Computed values

DFT (r2SCAN) predicts that LaMg₂Y (space group P4/mmm) has a Re εr at 633 nm wavelength of -6.4 and an ε2 at 633 nm of 19.

DFT (r2SCAN) predicts that Ca2In (space group P63/mmc) has a Re εr at 633 nm wavelength of -7.7 and an ε2 at 633 nm of 15.